## O6Pb2SbTa (space group Fm-3m, cubic)
GGA-PBE results
remark: doubtful: the gap is so narrow that the bands may be crossed or inverted
theoretical minimum vertical band gap: 0.284 eV

## ordered Cd0.5Zn0.5S (space group P3m1, trigonal), [0001] axis strained uniaxially by +2%
GGA-PBE results
theoretical band gap: 1.3 eV

## BiSe4Ta (space group Cm, monoclinic)
optB88-vdW results
density of states within about 0.2 eV of the Fermi energy: 0.343 states/eV per atom

## Mo2Nb2S5Se3, freestanding sheet
GFN1-xTB (tight binding) results
density of states within about 0.2 eV of the Fermi energy: 0.826 states/eV per atom

## CoIr2Si6 (space group P-3m1, trigonal), uniaxial strain ∥ [1-100]: +2%, transverse dimensions constant
optB86b-vdW results
density of states within about 0.2 eV of the Fermi energy: 0.338 states/eV per atom
strain-induced change in total energy: 4.203 meV atom⁻¹
uniaxial stress (tension positive): 4.562 GPa

## CdO2Pb (space group P4mm, tetragonal), at p = 3 GPa
SevenNet-0 (machine-learned potential) results
V/N: 17 Å³ per atom

## wurtzite ZnTe (space group P63mc), at 4 GPa
GGA-PBEsol results
ε(0): 10
experiment: ZnTe (zincblende, F-43m) at ambient pressure: static permittivity = 10.1 (single crystal, clamped)

## Bi2Co2K2O7 (space group C2/m, monoclinic)
PBE+U results
E_f: -1.5 eV atom⁻¹

## InAuO (space group Cmme)
GGA-PBE results
remark: doubtful: it includes the strain energy of another functional's geometry
E_f: -0.3 eV atom⁻¹

## C5Nb4V (space group R-3m, rhombohedral), at p = 2 GPa
PBE+SOC results
density of states within about 0.2 eV of the Fermi energy: 0.422 states/eV per atom

## CaCd2O4Zn (space group Cm, monoclinic)
GGA-PBE results
V/N: 16 Å³ per atom

## ZrW3Si2Ge2 (space group Pmm2)
PET-OMat-S (machine-learned potential) results
remark: doubtful: it relaxed to a cell whose proportions differ from the given one's by over 8%
G_VRH: 62.37 GPa
Hill-averaged Young's modulus: 166.9 GPa